Computed values

## Ir(CH2CHCCH2)(ads) on Ir(211)
rev-vdW-DF2 results
shortest bond from adsorbate Ir to surface Ir: 2.53 angstrom
shortest C–Ir bond length between adsorbate and surface: 2.04 angstrom
longest carbon-carbon bond length in the adsorbate: 1.49 angstrom
Ir–C bond distance in the adsorbate: 2.09 angstrom